With PBEsol+DMFT, we obtain for the MnBSi (010) surface in P2<sub>1</sub>/m, monoclinic (4.3 Å slab) a long-time d-shell moment in the paramagnet (maximum over sites) of 1.831 μB and a max. d-shell μ<sub>inst</sub> of 2.538 μB.

With PBEsol+DMFT, we obtain for substitutional magnesium on the zinc site (Mg<sub>Zn</sub>) in CrRu<sub>2</sub>Zn in P4/mmm, tetragonal (doped with 25% magnesium) a long-time d-shell moment in the paramagnet (maximum over sites) of 0.508 μB and a max. d-shell μ<sub>inst</sub> of 2.037 μB.